{"formula": "Al6GaInP4As4", "sg": "Imm2, No. 44", "xc": "hybrid DFT (HSE06)", "average distance between Ga and its 4 nearest neighbours [Å]": 2.426}
{"formula": "Ga2Al2In2Te5Se", "sg": "Cm, No. 8", "xc": "HSE06+D3", "average distance between Ga and its 4 nearest neighbours [Å]": 2.595, "average distance between Al and its 4 nearest neighbours [Å]": 2.655}